Simulation summary

* Si0.5Ge0.5(100)-(2×1) with one H per dimer atom, etch step (*Ge)2(*SiH)GeH + HF(g) → (*Ge)2GeHF + *SiH2 (HF breaking the Ge-Si dimer bond), surface area of 1.22 nm² per cell: r2SCAN+rVV10 (remark: one random arrangement of the alloy) new Ge–F bond length in the product 1.76 Å, new Si–H bond length in the product 1.48 Å